Simulation summary

According to PBEsol+D3(BJ), tetragonal GaAl4P2As3 in #119 has a mean atomic volume of 21.7 Å³ per atom.
At the HSE06+D3(BJ) level, trigonal Hf3ZrSe3Te5 in #156 (under 2 GPa pressure) shows a mean atomic volume of 25.1 Å³ per atom.
According to rev-vdW-DF2, orthorhombic HNiO2 in #31 has a mean atomic volume of 8.3 Å³ per atom.
At the PBEsol level, tetragonal V4GaGe in #123 shows a mean atomic volume of 13.5 Å³ per atom.
At the PET-MAD-S 1.6 (machine-learned potential) level, orthorhombic Sn2Pb3Si3 in #38 (biaxial ε_∥ = -1.5%, (001) plane) shows a mean atomic volume of 30.9 Å³ per atom.
According to HSE06, monoclinic ZrNiSi3 in #10 has a mean atomic volume of 14.8 Å³ per atom.
According to LDA, orthorhombic CdMg3Te4 in #25 has a mean atomic volume of 32.3 Å³ per atom.
According to PBEsol, tetragonal Pb2Cd2SnS5 in #107 (biaxial ε_∥ = -0.5%, (110) plane) has a mean atomic volume of 22.9 Å³ per atom.